We ran r2SCAN on r2SCAN+rVV10 geometries on a surface Ir atom (bonded to 9 Ir, and to C and Co of the adsorbate; 0.2 Å above the adsorbate-free surface's top heavy atom) beside intact adsorbed CoCp2 on bare (111)-oriented iridium surface (coverage 0.98 per nm²) (remark: partly dissociated, with a bond stretched by over 18%) and found that its Bader charge of Ir (ground state) is -0.03 e and its Bader charge of Ir (with the core hole, counting its charge) is -0.19 e.